Computed values

r2SCAN gives Ru on the Si site at the (112)[1-10] symmetric tilt grain boundary in C11b WSi2 (solute at its minimum-energy site, area per solute 0.82 nm²) a shortest Ru-Si distance from the solute of 2.31 Å, a shortest Ru-W distance from the solute of 2.62 Å, a Bader charge of the Ru solute of -0.58 e, a Hirshfeld magnetic moment of the Ru solute of 0.00 μB and a Voronoi volume of the Ru solute of 15.5 Å³.

r2SCAN predicts that substitutional Ru_Ti at the coincidence-site interface of C54-structure TiSi2(001) with 3C-SiC(111) terminated by Si (preferred site, 1 solute/0.59 nm², 3:7 surface cells, twisted by 10.7°, SiC strained by 1.6% and 1% in plane, shortest axis a and longest c) (remark: an idealized interface, with no sites tried inside the SiC) has a shortest Ru-Si distance from the solute of 2.36 Å, a shortest Ru-Ti distance from the solute of 3.01 Å, a Bader charge of the Ru solute of -1.00 e, a Hirshfeld magnetic moment of the Ru solute of 0.00 μB and a Voronoi volume of the Ru solute of 13.7 Å³.

r2SCAN predicts that Ru substituting for Si at the coincidence interface of C54 TiSi2(001) with bcc Ta(110) (most stable site, one solute atom per 1.18 nm², matched at 6:15 surface cells, rotated by 10.7°, Ta strained by 1.6% and 0.2%, with a the shortest axis and c the longest) (remark: an idealized interface, with no sites tried inside the Ta) has a shortest Ru-Si distance from the solute of 2.41 Å, a shortest Ru-Ta distance from the solute of 2.75 Å, a shortest Ru-Ti distance from the solute of 2.77 Å, a Bader charge of the Ru solute of -1.02 e and a Voronoi volume of the Ru solute of 14.9 Å³.